First-principles data

According to HSE06, Rh on Ti's site in rutile TiO2 in P42/mnm (charge +1, spin 1, about Cs symmetry, nucleus: Ti with 6 O at 1.92 to 2.04 Å, 2.99 Å from the atom with the most spin, mean of 2 alike) (remark: hardly checked against measurements for such a metal) has a ⁴⁷Ti hyperfine matrix eigenvalue with the smallest absolute value of 0.22 MHz, an intermediate-magnitude principal value of the ⁴⁷Ti hyperfine tensor of 0.66 MHz, a principal titanium-47 hyperfine parameter of greatest magnitude of 0.68 MHz and a core contribution to A_iso(⁴⁷Ti) of -0.22 MHz. At the HSE06 level, an interstitial Ti atom in Ge (at the measured lattice, charge +2, spin 1, about C3v symmetry, nucleus: Ti with 10 Ge at 2.57 to 2.93 Å, part of the defect and with the most spin) (remark: transition-metal guests' couplings missed their lab check; much of the isotropic part may be the PAW potential's error; the orbital term is left out, and may be large) shows a ⁴⁷Ti hyperfine matrix eigenvalue with the smallest absolute value of 19.2 MHz, an intermediate-magnitude principal value of the ⁴⁷Ti hyperfine tensor of 19.2 MHz, a principal titanium-47 hyperfine parameter of greatest magnitude of 27.6 MHz and a core contribution to A_iso(⁴⁷Ti) of 39.5 MHz.